Relaxed structures from a DFT study of Be on Ga's site at the threading screw (c-type) dislocation in GaN (P63mc)

They can include metastable forms and reference structures, such as a clean host or a free molecule. Learned potentials proposed many of the starting structures, and made any amorphous part.

The defect in the dipole's cell (BeGa335N336, charge -1), relaxed in r2SCAN:
672
Lattice="17.5781 -19.2567 2.5678 20.6375 19.2567 -2.5087 0 0 10.3674" pbc="T T T"
N 15.38 13.305 -1.389
N 16.966 10.537 -1.335
N 23.314 10.559 -1.303
N 24.896 13.325 -1.291
N 20.139 10.552 -1.241
N 18.545 13.315 -1.186
N 21.722 13.323 -1.159
N 23.291 16.091 -0.988
Ga 13.751 8.704 -0.913
Ga 26.524 8.719 -0.892
N 20.115 16.084 -0.944
Ga 15.346 11.461 -0.797
Ga 15.346 5.952 -0.655
Ga 24.931 5.973 -0.683
Ga 16.942 8.706 -0.68
Ga 23.333 8.721 -0.668
Ga 24.927 11.471 -0.733
Ga 20.137 8.717 -0.596
Ga 18.535 11.462 -0.616
Ga 21.732 11.468 -0.596
Ga 16.93 14.215 -0.57
Ga 18.544 5.964 -0.506
Ga 21.738 5.974 -0.512
Ga 20.125 14.213 -0.458
Ga 23.32 14.219 -0.508
Ga 16.956 3.213 -0.323
Ga 20.15 3.223 -0.275
Ga 23.338 3.235 -0.346
N 4.247 3.239 -0.248
Ga 18.51 16.958 -0.238
Ga 21.7 16.964 -0.223
Ga 12.199 0.461 0.024
Ga 15.388 0.466 -0.004
Ga 18.574 0.47 0.008
Ga 21.751 0.481 0.017
Ga 24.913 0.508 -0.003
N 32.792 3.191 -0.002
N 7.494 3.229 0.062
N 9.263 0.386 0.237
Ga 2.628 2.286 0.234
Ga 23.395 -2.261 0.386
Ga 5.826 2.285 0.356
Ga 34.442 2.25 0.38
N 28.264 -3.166 0.495
Ga 13.827 -2.285 0.484
N 9.052 5.951 0.506
N 31.227 5.957 0.468
Ga 26.571 -2.237 0.617
Ga 31.224 2.168 0.602
N 29.577 3.196 0.63
N 10.62 8.706 0.7
N 29.657 8.724 0.731
Ga 24.986 -5.014 0.788
N 8.949 -3.149 0.778
N 10.738 3.214 0.812
Ga 32.857 4.991 0.843
N 7.431 -5.929 0.919
Ga 12.245 -5.027 0.909
Ga 10.635 -2.247 0.94
Ga 9.05 2.385 0.875
Ga 7.393 5.033 0.875
N 28.067 5.956 0.919
N 12.222 5.946 0.976
N 13.793 8.699 1.043
Ga 10.65 -7.777 1.14
Ga 26.573 -7.774 1.084
N 31.387 -3.159 1.144
N 26.488 8.726 1.064
Ga 28.159 -4.986 1.19
Ga 8.987 7.782 1.153
N 15.393 11.442 1.157
N 24.901 11.493 1.223
N 5.814 -3.167 1.317
N 26.498 3.162 1.325
Ga 29.712 4.995 1.301
N 15.372 5.921 1.303
N 24.907 5.949 1.273
N 16.965 8.688 1.274
N 23.316 8.718 1.286
N 18.554 11.465 1.338
Ga 9.063 -4.989 1.363
N 13.801 3.137 1.442
Ga 10.583 5.026 1.394
N 18.553 5.933 1.449
N 21.732 5.946 1.443
N 20.14 8.706 1.358
N 21.727 11.478 1.358
N 16.977 14.227 1.385
N 23.31 14.25 1.447
Ga 7.479 -7.777 1.496
Ga 29.742 -7.78 1.45
N 34.518 -3.167 1.523
Ga 29.75 -2.175 1.508
Ga 12.164 7.79 1.54
Ga 28.116 7.788 1.538
N 20.139 14.236 1.496
N 16.973 3.165 1.634
N 23.335 3.18 1.612
Ga 31.328 -5.019 1.682
N 7.162 -0.373 1.666
N 28.267 0.325 1.696
N 20.155 3.178 1.681
Ga 13.756 10.541 1.65
Ga 26.524 10.557 1.713
N 18.548 16.994 1.715
N 21.713 17.001 1.732
Ga 5.876 -5.035 1.785
N 4.162 -0.392 1.808
Ga 28.129 2.252 1.788
Ga 26.536 5.036 1.8
Ga 15.347 7.785 1.843
Ga 24.934 7.8 1.843
Ga 15.367 13.261 1.844
Ga 7.396 -2.255 1.891
N 1.019 -0.41 1.856
N 32.868 -0.368 1.869
N 36.061 -0.411 1.924
Ga 13.752 5.029 1.872
Ga 16.95 10.53 1.895
Ga 23.335 10.555 1.926
Ga 24.929 13.314 1.937
N 12.252 0.29 1.979
N 15.415 0.394 1.952
N 18.591 0.417 1.965
N 21.778 0.423 1.975
N 24.982 0.409 1.963
Ga 18.545 7.791 1.999
Ga 21.74 7.802 2
Ga 20.14 10.547 1.989
Ga 18.54 13.29 2.043
N 29.556 -0.295 2.09
Ga 12.231 2.219 2.058
Ga 16.952 5.042 2.1
Ga 23.343 5.054 2.08
Ga 21.732 13.301 2.07
Ga 4.247 -2.282 2.19
Ga 32.896 -2.284 2.15
N 2.618 2.35 2.19
Ga 20.149 5.05 2.164
Ga 23.32 16.055 2.238
N 15.39 -16.036 2.305
N 18.606 -16.026 2.252
N 17.018 -2.338 2.282
N 20.21 -2.327 2.266
N 23.416 -2.324 2.346
Ga 8.805 0.342 2.311
Ga 15.383 2.288 2.321
Ga 24.949 2.307 2.276
N 34.44 2.34 2.342
N 5.804 2.379 2.305
Ga 20.123 16.043 2.283
N 13.838 -2.363 2.436
Ga 18.568 2.299 2.4
Ga 21.759 2.306 2.396
N 16.998 -13.294 2.503
N 20.21 -13.287 2.512
N 18.614 -5.073 2.488
N 21.814 -5.064 2.538
N 18.607 -10.552 2.608
N 17.01 -7.817 2.632
N 20.213 -7.808 2.62
N 15.419 -5.083 2.586
N 26.65 -2.345 2.598
Ga 2.596 0.46 2.591
Ga 5.715 0.472 2.587
N 31.222 2.416 2.617
N 13.782 -13.304 2.652
N 23.425 -13.289 2.694
N 15.4 -10.559 2.684
N 21.815 -10.547 2.687
N 25.013 -5.051 2.745
Ga 17.009 -0.454 2.703
Ga 20.19 -0.445 2.706
Ga 23.383 -0.431 2.734
Ga 26.601 -0.426 2.745
Ga 34.467 0.438 2.689
Ga 37.646 0.45 2.668
Ga 31.352 0.54 2.694
Ga 17.006 -16.978 2.802
N 13.812 -7.82 2.795
N 23.415 -7.801 2.759
Ga 13.848 -0.461 2.756
N 8.963 2.269 2.831
N 7.423 5.06 2.829
N 32.845 5.07 2.8
N 12.198 -10.544 2.907
N 25.017 -10.549 2.92
N 12.233 -5.094 2.861
N 10.68 -2.423 2.9
N 26.604 -7.797 3.041
Ga 18.62 -3.202 2.981
Ga 21.811 -3.188 3.018
Ga 4.2 3.211 2.978
Ga 15.41 -14.237 3.123
Ga 18.603 -14.225 3.06
Ga 21.792 -14.221 3.149
N 10.61 -7.776 3.097
N 28.205 -5.064 3.149
Ga 15.446 -3.212 3.069
Ga 10.717 -0.537 3.109
N 9.033 7.769 3.112
Ga 17.013 -11.478 3.237
Ga 20.201 -11.467 3.242
Ga 17.029 -5.964 3.206
Ga 20.213 -5.951 3.185
Ga 25.011 -3.163 3.195
Ga 32.857 3.184 3.216
Ga 15.429 -8.728 3.342
Ga 18.615 -8.715 3.258
Ga 21.8 -8.706 3.326
Ga 23.397 -5.939 3.315
N 9.011 -4.995 3.324
Ga 7.377 3.18 3.274
N 29.632 5.024 3.263
Ga 13.822 -11.485 3.385
Ga 23.386 -11.466 3.405
N 29.787 -7.797 3.407
Ga 13.854 -5.979 3.384
Ga 12.303 -3.244 3.366
N 10.628 4.972 3.356
Ga 24.979 -8.707 3.542
N 7.434 -7.759 3.454
N 29.941 -2.496 3.471
N 12.205 7.755 3.499
N 28.069 7.788 3.496
Ga 12.238 -8.714 3.569
Ga 26.564 -5.945 3.612
N 31.42 -5.089 3.633
N 13.791 10.532 3.607
Ga 10.648 -11.482 3.676
Ga 10.656 -5.94 3.726
N 5.846 -4.983 3.744
Ga 28.201 -3.229 3.707
Ga 8.98 5.929 3.73
Ga 31.285 5.932 3.692
N 26.489 10.559 3.67
N 7.429 -2.174 3.85
N 27.957 2.23 3.765
N 13.796 4.987 3.83
N 26.463 5.033 3.757
N 15.377 7.766 3.799
N 24.897 7.797 3.798
N 16.965 10.537 3.849
N 15.378 13.304 3.797
Ga 9.064 -8.705 3.899
Ga 28.152 -8.708 3.873
Ga 29.629 3.187 3.854
Ga 10.574 8.706 3.927
N 20.138 10.552 3.943
N 23.314 10.56 3.88
N 24.896 13.325 3.893
Ga 29.75 -5.961 4.037
Ga 9.079 -3.17 3.982
N 12.243 2.177 4.003
Ga 10.567 3.14 4.004
N 23.305 5.037 4.033
N 18.553 7.78 3.953
N 21.725 7.794 3.954
Ga 29.702 8.709 3.958
N 18.544 13.315 3.998
N 21.721 13.323 4.025
Ga 7.478 -5.937 4.146
N 32.986 -2.262 4.101
N 4.255 -2.235 4.146
Ga 29.726 -0.723 4.131
N 16.967 5.013 4.055
N 20.14 5.027 4.117
Ga 28.11 5.957 4.148
N 24.871 2.277 4.227
Ga 12.155 5.935 4.203
N 20.113 16.084 4.239
N 23.291 16.092 4.196
N 15.384 2.247 4.275
Ga 13.75 8.705 4.271
Ga 26.524 8.719 4.292
Ga 31.39 -3.304 4.401
N 18.559 2.265 4.354
N 21.728 2.274 4.35
Ga 15.345 11.46 4.389
Ga 5.895 -3.179 4.542
N 2.642 0.5 4.544
N 5.848 0.534 4.52
Ga 26.516 3.237 4.548
Ga 15.345 5.952 4.529
Ga 24.928 5.976 4.501
Ga 16.942 8.706 4.504
Ga 23.333 8.722 4.515
Ga 24.927 11.471 4.451
N 34.489 0.479 4.644
N 37.669 0.489 4.623
Ga 20.137 8.717 4.588
Ga 18.535 11.463 4.568
Ga 21.731 11.468 4.588
Ga 16.93 14.216 4.614
Ga 34.516 -3.224 4.747
N 13.778 -0.509 4.712
N 16.979 -0.491 4.658
N 20.16 -0.483 4.66
N 23.317 -0.48 4.687
N 26.403 -0.484 4.707
N 31.302 0.412 4.65
Ga 13.745 3.201 4.664
Ga 18.543 5.964 4.677
Ga 21.737 5.975 4.672
Ga 20.124 14.214 4.727
Ga 23.32 14.219 4.676
N 17.003 -16.919 4.76
Ga 23.331 3.239 4.839
N 18.602 -3.228 4.937
Ga 7.505 -0.405 4.905
Ga 28.016 0.497 4.93
N 4.248 3.24 4.936
Ga 16.956 3.213 4.861
Ga 20.147 3.223 4.909
Ga 18.507 16.958 4.947
N 18.604 -14.177 5.015
N 15.395 -3.234 5.026
N 21.809 -3.222 4.975
Ga 4.254 -0.451 5.042
Ga 21.699 16.964 4.961
N 15.403 -14.185 5.079
N 21.802 -14.167 5.103
N 20.215 -5.964 5.14
Ga 1.05 -0.462 5.085
Ga 32.88 -0.5 5.095
N 10.466 -0.407 5.09
N 17.006 -11.446 5.191
N 20.21 -11.439 5.195
N 18.612 -8.705 5.212
N 17.008 -5.97 5.16
N 25.022 -3.214 5.155
Ga 36.076 -0.475 5.151
Ga 12.199 0.461 5.208
Ga 15.387 0.466 5.179
Ga 18.572 0.47 5.192
Ga 21.745 0.482 5.202
Ga 24.889 0.511 5.179
N 7.495 3.23 5.246
N 32.802 3.199 5.181
N 13.804 -11.45 5.34
N 15.406 -8.71 5.296
N 21.818 -8.704 5.281
N 13.798 -5.967 5.341
N 23.424 -5.961 5.272
N 12.169 -3.208 5.33
N 23.413 -11.448 5.36
N 9.264 0.387 5.421
Ga 2.63 2.287 5.417
Ga 15.407 -16.066 5.53
Ga 18.596 -16.053 5.48
N 12.2 -8.707 5.526
N 25.02 -8.714 5.499
Ga 17.011 -2.285 5.51
Ga 20.2 -2.279 5.493
Ga 5.827 2.286 5.539
N 10.607 -11.47 5.633
N 26.626 -5.952 5.572
Ga 23.39 -2.262 5.573
Ga 34.449 2.255 5.565
Ga 17.007 -13.308 5.731
Ga 20.192 -13.297 5.741
N 10.592 -5.939 5.686
Ga 18.614 -5.036 5.717
N 28.252 -3.165 5.667
Ga 13.827 -2.285 5.668
N 9.053 5.953 5.69
N 31.228 5.958 5.651
Ga 18.607 -10.547 5.837
N 28.2 -8.724 5.831
Ga 20.207 -7.787 5.849
Ga 15.428 -5.041 5.816
Ga 21.803 -5.026 5.767
Ga 26.571 -2.226 5.809
Ga 31.246 2.209 5.832
N 29.581 3.195 5.805
Ga 13.825 -13.313 5.876
Ga 23.377 -13.3 5.92
Ga 15.421 -10.554 5.913
Ga 21.794 -10.541 5.916
N 9.021 -8.705 5.855
Ga 17.019 -7.795 5.862
N 10.621 8.71 5.884
N 29.656 8.725 5.915
Ga 13.833 -7.797 6.025
Ga 23.395 -7.781 5.988
N 29.792 -5.948 5.995
Ga 24.987 -5.009 5.972
N 8.949 -3.149 5.962
N 10.738 3.215 5.995
Ga 32.863 4.999 6.027
Ga 12.236 -10.554 6.134
Ga 24.981 -10.548 6.148
N 7.431 -5.929 6.103
Ga 12.244 -5.027 6.093
Ga 10.635 -2.247 6.124
Ga 9.05 2.386 6.059
Ga 7.394 5.034 6.059
N 28.065 5.956 6.103
N 12.222 5.948 6.16
N 13.793 8.703 6.227
N 26.488 8.726 6.248
Ga 10.65 -7.777 6.323
Ga 26.572 -7.772 6.27
N 31.381 -3.164 6.333
Ga 8.988 7.784 6.337
N 15.388 11.453 6.342
Ga 28.155 -4.979 6.381
N 24.901 11.493 6.407
Ga 9.063 -4.989 6.547
N 5.813 -3.167 6.501
N 26.489 3.171 6.502
Ga 29.712 4.998 6.484
N 15.372 5.923 6.486
N 24.904 5.952 6.456
N 16.963 8.692 6.458
N 20.139 8.707 6.541
N 23.315 8.719 6.47
N 18.553 11.467 6.522
N 21.726 11.479 6.542
Ga 29.74 -7.779 6.634
N 13.801 3.138 6.626
Ga 10.583 5.027 6.578
N 18.552 5.935 6.633
N 21.731 5.947 6.626
N 16.976 14.231 6.568
N 23.309 14.251 6.631
Ga 7.478 -7.777 6.68
N 34.515 -3.166 6.704
Ga 29.741 -2.185 6.732
Ga 12.164 7.792 6.724
Ga 28.116 7.788 6.722
N 20.138 14.237 6.68
N 7.162 -0.373 6.85
N 16.973 3.166 6.818
N 23.333 3.181 6.796
Ga 13.755 10.547 6.834
Ga 31.325 -5.023 6.874
N 28.242 0.356 6.9
N 20.155 3.178 6.865
Ga 26.524 10.558 6.897
N 18.546 16.994 6.9
N 21.712 17.001 6.916
Ga 5.876 -5.035 6.969
N 1.018 -0.41 7.04
N 4.162 -0.392 6.992
Ga 28.124 2.292 7.021
Ga 26.531 5.042 6.991
Ga 15.346 7.787 7.026
Ga 24.933 7.802 7.028
Ga 15.358 13.278 7.026
Ga 7.395 -2.255 7.075
N 32.851 -0.365 7.064
N 36.056 -0.41 7.109
N 15.415 0.394 7.136
N 18.591 0.417 7.149
N 24.988 0.41 7.144
Ga 13.752 5.03 7.056
Ga 16.946 10.535 7.078
Ga 23.334 10.556 7.11
Ga 24.928 13.314 7.12
N 12.252 0.29 7.163
N 21.779 0.423 7.16
Ga 12.232 2.22 7.242
Ga 18.544 7.793 7.183
Ga 21.74 7.802 7.184
Ga 20.138 10.548 7.173
Ga 18.537 13.292 7.227
Ga 32.893 -2.283 7.341
N 29.514 -0.287 7.289
Ga 16.951 5.043 7.284
Ga 20.148 5.05 7.347
Ga 23.342 5.055 7.265
Ga 21.731 13.301 7.254
N 18.609 -16.025 7.436
Ga 4.246 -2.282 7.373
N 20.211 -2.327 7.449
N 2.618 2.35 7.374
Ga 23.319 16.056 7.422
N 15.394 -16.034 7.488
N 17.018 -2.338 7.465
N 23.416 -2.322 7.531
Ga 8.805 0.342 7.495
Ga 15.383 2.288 7.505
Ga 24.948 2.308 7.461
N 34.442 2.34 7.524
N 5.804 2.379 7.489
Ga 20.121 16.043 7.467
N 13.838 -2.363 7.62
Ga 18.568 2.3 7.583
Ga 21.758 2.307 7.581
N 16.999 -13.293 7.687
N 20.211 -13.286 7.696
N 18.615 -5.072 7.672
N 21.815 -5.062 7.722
N 13.786 -13.3 7.835
N 18.608 -10.551 7.791
N 17.011 -7.816 7.816
N 20.214 -7.808 7.803
N 15.419 -5.082 7.77
N 26.65 -2.329 7.781
Ga 2.595 0.46 7.775
Ga 5.715 0.472 7.77
N 31.227 2.411 7.818
N 23.426 -13.288 7.878
N 15.401 -10.558 7.868
N 21.816 -10.546 7.871
N 23.416 -7.798 7.943
N 25.015 -5.045 7.927
Ga 13.848 -0.46 7.939
Ga 17.01 -0.454 7.887
Ga 20.191 -0.445 7.89
Ga 23.389 -0.429 7.92
Ga 34.453 0.437 7.877
Ga 37.642 0.45 7.853
Ga 31.303 0.526 7.93
Ga 17.009 -16.977 7.986
N 13.812 -7.82 7.979
N 12.233 -5.094 8.045
Ga 26.614 -0.413 7.968
N 8.964 2.269 8.015
N 7.423 5.06 8.013
N 32.847 5.07 7.984
N 12.199 -10.544 8.091
N 25.019 -10.546 8.104
N 10.68 -2.423 8.084
Ga 18.605 -14.224 8.244
N 26.608 -7.785 8.226
Ga 18.621 -3.202 8.165
Ga 21.812 -3.187 8.203
Ga 4.2 3.211 8.162
Ga 15.412 -14.235 8.307
Ga 21.793 -14.22 8.333
N 10.61 -7.776 8.281
N 28.211 -5.027 8.34
Ga 15.446 -3.212 8.253
Ga 10.717 -0.537 8.293
N 9.034 7.769 8.295
Ga 17.014 -11.477 8.421
Ga 20.202 -11.467 8.425
Ga 18.615 -8.715 8.442
Ga 17.03 -5.964 8.389
Ga 20.214 -5.951 8.369
Ga 25.018 -3.157 8.377
Ga 32.863 3.184 8.405
N 29.639 5.033 8.444
Ga 15.43 -8.727 8.526
Ga 21.801 -8.705 8.51
Ga 23.4 -5.936 8.499
N 9.011 -4.995 8.508
Ga 12.303 -3.244 8.55
Ga 7.377 3.179 8.457
N 10.628 4.972 8.54
Ga 13.824 -11.482 8.569
Ga 23.387 -11.464 8.589
N 7.434 -7.759 8.638
N 29.787 -7.786 8.591
Ga 13.854 -5.979 8.568
Ga 24.982 -8.702 8.725
N 29.933 -2.375 8.683
N 12.206 7.755 8.683
N 28.069 7.789 8.679
Ga 12.239 -8.714 8.752
Ga 26.573 -5.929 8.794
N 31.409 -5.057 8.822
N 13.792 10.531 8.79
Ga 10.649 -11.481 8.86
Ga 10.656 -5.94 8.91
N 5.845 -4.983 8.927
Ga 28.23 -3.173 8.902
N 27.98 2.244 8.946
N 26.464 5.03 8.945
Ga 8.98 5.928 8.913
Ga 31.288 5.935 8.876
N 26.489 10.559 8.853
N 7.429 -2.174 9.034
Be 29.733 -0.768 9.015
Ga 29.624 3.198 9.046
N 13.797 4.987 9.014
N 15.377 7.765 8.982
N 24.897 7.797 8.983
Ga 9.063 -8.705 9.082
Ga 28.154 -8.703 9.057
N 18.553 7.78 9.136
N 21.726 7.793 9.138
Ga 10.575 8.706 9.111
Ga 29.703 8.71 9.141
Ga 29.748 -5.946 9.22
Ga 9.079 -3.169 9.166
N 12.243 2.177 9.187
Ga 10.567 3.14 9.188
N 16.967 5.012 9.239
N 23.307 5.035 9.218
Ga 7.478 -5.936 9.33
N 32.99 -2.258 9.284
N 4.254 -2.235 9.329
N 20.14 5.027 9.301
Ga 28.11 5.956 9.331
N 24.88 2.275 9.412
Ga 12.156 5.935 9.386
N 15.384 2.247 9.459
N 18.561 2.265 9.538
N 21.731 2.274 9.534
Ga 31.361 -3.247 9.573
Ga 5.894 -3.179 9.725
N 2.64 0.499 9.728
N 5.847 0.533 9.703
Ga 26.538 3.216 9.732
N 16.98 -0.491 9.842
N 20.163 -0.482 9.844
N 31.2 0.349 9.844
N 34.471 0.477 9.83
N 37.663 0.488 9.807
Ga 13.745 3.201 9.848
N 17.004 -16.919 9.943
Ga 34.511 -3.22 9.932
N 13.778 -0.509 9.896
N 23.327 -0.477 9.872
N 26.422 -0.494 9.925
N 18.603 -3.227 10.12
Ga 7.505 -0.405 10.088
Ga 28.205 0.268 10.064
N 18.604 -14.177 10.199
N 15.395 -3.234 10.21
N 21.81 -3.221 10.16
Ga 4.253 -0.451 10.225
N 15.404 -14.185 10.263
N 21.802 -14.167 10.287
N 17.008 -5.969 10.344
N 20.216 -5.964 10.324
N 25.021 -3.223 10.338
Ga 1.047 -0.462 10.267
Ga 32.829 -0.491 10.255
Ga 36.063 -0.474 10.331
N 10.465 -0.407 10.274
N 17.007 -11.446 10.375
N 20.21 -11.439 10.379
N 18.612 -8.705 10.396
N 13.804 -11.45 10.524
N 23.413 -11.448 10.544
N 15.406 -8.71 10.48
N 21.818 -8.704 10.464
N 13.798 -5.966 10.525
N 23.423 -5.964 10.456
N 12.169 -3.208 10.513
Ga 15.407 -16.067 10.715
Ga 18.596 -16.054 10.664
N 12.201 -8.706 10.709
N 25.021 -8.714 10.682
Ga 17.012 -2.285 10.694
Ga 20.202 -2.278 10.676
N 10.61 -11.467 10.817
N 26.628 -5.953 10.754
Ga 17.008 -13.308 10.915
Ga 20.192 -13.298 10.925
N 10.592 -5.938 10.87
Ga 18.615 -5.036 10.901
Ga 21.804 -5.026 10.95
Ga 18.607 -10.547 11.021
N 9.021 -8.704 11.039
N 28.202 -8.724 11.015
Ga 17.019 -7.795 11.046
Ga 20.207 -7.787 11.033
Ga 15.428 -5.041 11
Ga 13.826 -13.313 11.061
Ga 23.377 -13.301 11.104
Ga 15.421 -10.554 11.097
Ga 21.794 -10.542 11.099
Ga 13.833 -7.796 11.209
Ga 23.394 -7.783 11.171
N 29.797 -5.95 11.178
Ga 12.237 -10.553 11.318
Ga 24.981 -10.549 11.331
